DFT results

Task: estimate the HSE06 hybrid DFT result for the (100) face of NiHfSi2 (space group P4/nmm) (d_slab = 14.6 Å) (remark: doubtful: it includes the strain energy of another functional's geometry).
Answer: surface energy 2.07 J/m²

Task: estimate the GGA-PBEsol result for AgYSe2 (space group P-421m).
Answer: volume 23.4 Å³ per atom

Task: estimate the GGA-PBEsol result for Ti5TaCo4 (space group P4/mmm).
Answer: formation energy -0.33 eV per atom

Q: What does BEEF-vdW give for Cu3RhCo2Zr3Si6 (space group F222)?
A: The computed band gap is 0.00 eV.

Q: What does GGA-PBEsol give for the Cd_Al defect in γ-titanium aluminide (space group P4/mmm) (1 out of 16)?
A: The density of states within about 0.4 eV of the Fermi level is 0.910 states/eV per atom.

Q: What does TASK give for the (10-10) face of ZrHf2C2N (space group P-3m1) (d_slab = 5.6 Å)?
A: The computed band gap is 0.00 eV.

Q: What does GGA-PBEsol give for the (11-20) surface of Co3PdNi2 (space group P-6m2) (5.1 Å film)?
A: The surface energy is 2.48 J/m².

Task: estimate the GGA-PBEsol result for the (101) face of Ga6Sr (space group P4/nbm) (d_slab = 7.2 Å) (remark: doubtful).
Answer: density of states within about 0.2 eV of the Fermi level 0.450 states/eV per atom

Q: What does r2SCAN meta-GGA give for the (100) face of PtBaSi3 (space group I4mm) (d_slab = 6.6 Å)?
A: The work function is 3.62 eV.

Task: estimate the HSE06 hybrid DFT result for the C_O defect in In2Ba4O (space group P21/m) (1 out of 4).
Answer: density of states within about 0.4 eV of the Fermi level 0.623 states/eV per atom

Q: What does r2SCAN meta-GGA give for the (10-10) surface of YPtSn (space group P-62m) (19.3 Å film)?
A: The density of states within about 0.2 eV of the Fermi level is 0.424 states/eV per atom.

Task: estimate the rev-vdW-DF2 result for the C_i⁰ defect in Cu4Ca3 (space group R-3) (periodic cell with 28 atoms).
Answer: density of states within about 0.4 eV of the Fermi level 0.475 states/eV per atom